[r2SCAN+rVV10 on r2SCAN geometries] bare Si(100), with buckled dimers (p(2×2)), one impact of a neutral 25 eV H atom, incident along the normal, aimed at a point 0.1 Å from the highest Si atom, on a line that passes 0.10 Å from Si at the top and 1.82 Å from Si 1.4 Å below the top, slab at 0 K (remark: not checked against measurements; the pseudopotentials make the closest collision's repulsion too low; one trajectory, not a mean; too near zero to tell its sign): lasting energy change (of the relaxed slab and whatever left it, at rest, over the untouched slab and the free projectile) = -0.01 eV
[r2SCAN+rVV10 on r2SCAN geometries] fluorinated monoclinic HfO2(-111), with 18.3 F per nm², one impact of a neutral 5 eV Cl atom, incident along the normal, on a line that passes 1.14 Å from F 1.0 Å above the top and 1.30 Å from Hf 0.5 Å below the top, slab at 0 K (remark: not checked against measurements; one trajectory, not a mean; too near zero to tell its sign): lasting energy change (of the relaxed slab and whatever left it, at rest, over the untouched slab and the free projectile) = 0.08 eV